First-principles data

an O vacancy holding one H in amorphous In-Ga oxide (In:Ga = 2:1), mean over 3 sites with 1 In + 2 Ga around the site / HSE06 (remark: a learned potential made the glass; not checked against measurements; the RPA puts such levels lower in energy; leaves out sites that trap nothing; some of its traps are shallow in r2SCAN, and may ionise in a larger cell) / charge-state transition level (-/+) under the CBM -1.13 eV / E_c − E(+1/-1), both charge states taken after any downhill hop -1.26 eV
adlayer of HfCp on Si-terminated HfSi(210) (axes b < c < a), 1.07 nm² surface supercell / rev-vdW-DF2 (remark: a forced packing, past saturation) / eΦ at an adsorbate coverage of 5.6 per nm² 3.37 eV / average net Bader charge on each adsorbate at 5.6 nm^-2 0.13 e
amorphous In-Ga-Zn-O (In:Ga:Zn = 1:3:2), hydroxyl's H at interstitial H (charge -1; with two electrons trapped on metals) / LAK on r2SCAN geometries (remark: such values missed their lab check, which had only other elements; a learned potential made the glass; some sites may ionize in a larger cell; some sites include a lasting rearrangement of the glass; most sites are probably less stable than at charge +1) / mean abs(C_Q) for ²H over 21 sites 0.236 MHz / minimum magnitude of the ²H quadrupolar coupling constant C_Q over 21 sites 0.099 MHz / largest absolute ²H quadrupole coupling constant C_Q among 21 sites 0.302 MHz / 1σ spread in the magnitude of C_Q(²H) across 21 sites 0.053 MHz / unsigned quadrupolar coupling C_Q of the ²H nucleus, average of the 7 sites where its oxygen atom has bonds to 1 Ga and 1 Zn 0.266 MHz / size of the quadrupole coupling C_Q of ²H (mean over the 3 sites where its O is bonded to 1 In, 1 Ga and 1 Zn) 0.191 MHz
perovskite SrTiO3 with 1 Hf for Ti in 4 formula units, (001) film at +3% biaxial strain, space group P2, pseudocubic axes a ≤ b / PBEsol (remark: the same calculation in PBEsol on the r2SCAN+rVV10 structure missed its lab check; for one orientation of the dopants; its symmetry isn't settled) / a-axis high-frequency permittivity ε_∞ 5.18 / ion-clamped dielectric constant along b 5.18 / c-axis electronic dielectric constant 5.48